Simulation summary

aqueous [In(C2H3N3)(OH)(H2O)4]²⁺ ion, octahedral, singlet, ligand bound by 1 ring N, protonated at ring N; ligand, in any protonation state: 1,2,3-triazole
functional: ωB97M-V/SMD//B3LYP-D4 with no outer waters
Wiberg bond order of the In–N(ring) bond: 0.36
In–OH Wiberg bond index: 0.61
In–OH₂ bond order (Wiberg): 0.28